DFT results

According to r2SCAN+D4, cubic CuBC4N4 (space group P-43m) (uniaxial [001] strain of -1.5%) has a calculated smallest direct gap of 3.608 eV. At the GFN1-xTB (tight binding) level, B2NP (space group P-4m2) (at 2 GPa) shows a lowest optical phonon at the zone centre (negative if imaginary) of 387.6 cm⁻¹. At the r2SCAN+D3(BJ)-ATM+SOC level, tetragonal IrInO4 (space group I41md) shows a volume of 12 Å³ per atom. According to PET-OMAD-S (machine-learned potential), tetragonal AlPSe4 (space group I-4) has an elastic constant C44 of 22.64 GPa, a Poisson's ratio (Hill average) of 0.240, a longitudinal speed of sound in a polycrystal of 2.949 km/s, a transverse speed of sound in a polycrystal of 1.724 km/s and an elastic Debye temperature of 193.8 K. According to HISS, monoclinic Cu2GeS3 has a volume of 18 Å³ per atom. At the DFT-HSE06 level, tetragonal Na2LiGaI4 (space group I4/mmm) shows a lattice constant a of 6.472 Å, a lattice constant c of 12.69 Å, a density of 3.937 g/cm³ and a mean distance to the nearest neighbour of 3.099 Å. According to DFT-r2SCAN, tetragonal Au2PtIn (space group I4/mmm) has a density of states within about 0.2 eV of the Fermi level of 0.342 states/eV per atom, a mean Fermi velocity of 10.04 10⁵ m/s, a Drude plasma energy (mean over directions) of 7.333 eV, a Drude plasma energy (in the basal plane) of 7.324 eV, a Drude plasma energy (along c) of 7.351 eV and a resistivity times mean free path, ρλ (mean over directions) of 9.522 10⁻¹⁶ Ω m². At the DFT-r2SCAN level, Nb2NiRh3Al6 (space group I4mm) shows a density of 6.998 g/cm³, a mean distance to the nearest neighbour of 2.593 Å, a lattice constant a of 4.145 Å, a lattice constant c of 19.76 Å, a mean distance from Ni to its 8 nearest neighbours of 2.536 Å and a mean distance from Rh to its 8 nearest neighbours of 2.555 Å. According to DFT-HSE06, cubic ordered Mg0.75Hg0.25S (space group P-43m) (at a pressure of 3 GPa) has a calculated band gap of 3.2 eV. At the DFT-r2SCAN level, tetragonal VPd2Cu (space group P4/mmm) shows a lattice constant a of 2.736 Å, a lattice constant c of 7.279 Å, a density of 9.976 g/cm³ and a mean distance to the nearest neighbour of 2.655 Å. At the DFT-PBEsol level, BeZnTe2 (space group I-42d) shows a formation energy of -0.4 eV per atom. At the DFT-PBEsol level, Na2PbGeTe4 (space group I-42m) shows an elastic Debye temperature of 88.63 K. According to GFN1-xTB (tight binding), trigonal ordered Ge0.125Si0.875 (space group P3m1) ((10-10) biaxial strain, ε = -1.5%) has an energy relative to the unstrained cell of 5.420 meV/atom and a mean in-plane stress, positive in tension of -2.640 GPa. At the DFT-HSE06 level, cubic MgLu3N (space group Pm-3m) shows a shear modulus (Hill average) of 54.82 GPa, a Young's modulus (Hill average) of 135.3 GPa, an elastic constant C11 of 132.7 GPa, an elastic constant C12 of 60.61 GPa, an elastic constant C44 of 72.61 GPa and a Poisson's ratio (Hill average) of 0.234. According to PET-OMat-S (machine-learned potential), monoclinic KInS (space group P21/m) ((001) biaxial strain, ε = +1%) has an energy relative to the unstrained cell of 0.455 meV/atom and a mean in-plane stress, positive in tension of 0.194 GPa. When SnS2 (P-3m1) is measured, the band gap is 2.28 eV (single crystal, p-type, halogen-free vapor transport, 5% excess sulfur). According to rev-vdW-DF2, rhombohedral SnS2 (space group R-3m) (+1.6% biaxial strain parallel to (0001), zero out-of-plane strain) has a calculated band gap of 0.8 eV. According to rVV10, rhombohedral ordered In0.75Ga0.25Se0.5S0.5 (space group R3m) (uniaxial [11-20] strain of +3%) has a volume of 28 Å³ per atom. At the PET-OMat-S (machine-learned potential) level, NiCuAl (space group Cmcm) shows a formation energy of -0.4 eV per atom. At the DFT-HSE06 level, tetragonal MgB2GeN4 (space group I-42m) (at a pressure of 8 GPa) shows a calculated smallest direct gap of 4.541 eV. At the DFT-r2SCAN level, tetragonal LiCuSc2Se4 (space group I-42m) ([100]–[001] shear strain: +3.6%) shows an energy relative to the unstrained cell of 1.529 meV/atom and a shear stress of 0.540 GPa. According to MACE-MPA-0 (machine-learned potential), tetragonal Mg3Cu2In (space group P4/mmm) has an elastic constant C44 of 27.38 GPa, a Poisson's ratio (Hill average) of 0.296, a longitudinal speed of sound in a polycrystal of 4.076 km/s, a transverse speed of sound in a polycrystal of 2.195 km/s and an elastic Debye temperature of 277.8 K. According to SevenNet-l3i5+D3(BJ) (machine-learned potential), triclinic Al2Ti4O11 (space group P-1) has a bulk modulus of 22 GPa. At the PET-OMat-S+D3(BJ) (machine-learned potential) level, rhombohedral Sr4Te3 (space group R-3m) (at a pressure of 1 GPa) shows a lowest optical phonon at the zone centre (negative if imaginary) of 42.01 cm⁻¹. At the PET-MAD-S 1.6 (machine-learned potential) level, triclinic ordered Zn0.75Cd0.25S0.25Se0.5Te0.25 (space group P1) (uniaxial [001] strain of +1.6%) shows a volume of 25 Å³ per atom. According to DFT-HSE06, orthorhombic BeCd3Se2Te2 (space group Fmm2) has an electron effective mass of 0.14 electron masses. According to DFT-r2SCAN, chalcopyrite CdGeAs2 (space group I-42d) (+3% uniaxial strain along [110]) has an energy relative to the unstrained cell of 5.194 meV/atom and a uniaxial stress, positive in tension of 2.156 GPa. At the PET-OMAD-S (machine-learned potential) level, tetragonal Na2CsNbO4 (space group I-42m) (remark: without LO-TO splitting) shows a highest zone-center phonon of 784 cm⁻¹. According to PBEsol+DMFT, orthorhombic CuNi3Al4 (space group Cmmm) has a largest lasting moment of a d shell in the paramagnet of 0.031 μB, a largest instantaneous moment of a d shell of 0.925 μB and a mass enhancement of the quasiparticles of 1.115. According to DFT-HSE06, Mg2ZrRh4Ge (space group P4/mmm) has an elastic constant C33 of 248.9 GPa, an elastic constant C44 of 76.65 GPa, a Poisson's ratio (Hill average) of 0.307, a longitudinal speed of sound in a polycrystal of 5.649 km/s, a transverse speed of sound in a polycrystal of 2.983 km/s and an elastic Debye temperature of 404.3 K. According to DFT-r2SCAN, B20 NiSi (space group P213) ((001) biaxial strain, ε = -1%) has a lowest optical phonon at the zone centre (negative if imaginary) of 108.2 cm⁻¹. At the EAM (force field) level, tetragonal AgZr2Al (space group P4/mmm) (remark: without LO-TO splitting) shows a highest zone-center phonon of 232 cm⁻¹. According to PET-MAD-S 1.6 (machine-learned potential), CaSc2PdPt (space group Cmcm) has a shear modulus (Hill average) of 22.57 GPa, a Young's modulus (Hill average) of 61.65 GPa, a Poisson's ratio (Hill average) of 0.366, a longitudinal speed of sound in a polycrystal of 4.101 km/s, a transverse speed of sound in a polycrystal of 1.887 km/s and an elastic Debye temperature of 223.9 K.